First-principles data

Compound	Method	Shortest distance to an S atom at the transition state of the lowest-barrier hop [angstrom]	Transition-state height above the clean surface's topmost atom, for the lowest-barrier hop [angstrom]	Bader partial charge at the lowest-barrier hop's transition state [e]	Hirshfeld spin moment (absolute value) of the diffusing adatom at the top of the lowest hopping barrier [Bohr magnetons]
a single Cl adatom on monolayer MoS2	r²SCAN+rVV10	3.00	2.48	-0.33	0.54